Simulation summary

According to HISS+SOC, the (100) face of CaZrV$_{2}$O$_{8}$ (I$\bar{4}$m2, tetragonal) (10.5 Å thick film) (remark: doubtful: it includes the strain energy of another functional's geometry) has a surface energy of 0.5 J/m2.
At the HSE level, the (001) face of HfB (Cmcm, orthorhombic) (9.6 Å thick film) (remark: doubtful: it includes the strain energy of another functional's geometry) shows a surface energy of 2.9 J/m2.
According to HSE, the (010) face of Co$_{2}$Ag$_{3}$Al$_{3}$ (Cm, monoclinic) (5.7 Å thick film) (remark: doubtful: it includes the strain energy of another functional's geometry) has a surface energy of 1.3 J/m2.
According to PET-MAD-S 1.6 (machine-learned potential), the (100) surface of SrMgZnGe2 (I-4m2) (8.8 Å film) has a surface energy of 1.0 J/m2.
At the PET-OMat-S (machine-learned potential) level, the (11-20) surface of AuSn2Sb (R-3m) (8.4 Å film) shows a surface energy of 0.4 J/m2.
At the PET-MAD-S 1.6 (machine-learned potential) level, the (100) face of Zn$_{7}$Al (I4/mmm, tetragonal) (9.7 Å thick film) shows a surface energy of 1.1 J/m2.
At the SG4 level, the (11$\bar{2}$0) face of ordered Ba$_{0.5}$Sr$_{0.5}$CuSi (P$\bar{3}$m1, trigonal) (6.1 Å thick film) (remark: doubtful: it includes the strain energy of another functional's geometry) shows a surface energy of 0.9 J/m2.
At the SevenNet-0 (machine-learned potential) level, the (11-20) surface of Y2PdAs2 (P63mc) (6.4 Å film) shows a surface energy of 1.1 J/m2.
At the HSE level, the (101) surface of Zr5Fe4Rh (P4/mmm) (6.2 Å film) (remark: doubtful: it includes the strain energy of another functional's geometry) shows a surface energy of 1.8 J/m2.
According to HSE, the (110) face of CoPtNi$_{3}$Al$_{3}$ (P4mm, tetragonal) (8.0 Å thick film) (remark: doubtful: it includes the strain energy of another functional's geometry) has a surface energy of 2.0 J/m2.
According to r2SCAN+rVV10, the (11$\bar{2}$0) face of β-SrCN$_{2}$ (7.9 Å thick film) has a surface energy of 0.7 J/m2.
At the HSE level, the (010) face of Fe$_{3}$B$_{4}$ (Immm, orthorhombic) (5.9 Å thick film) (remark: doubtful: it includes the strain energy of another functional's geometry) shows a surface energy of 2.6 J/m2.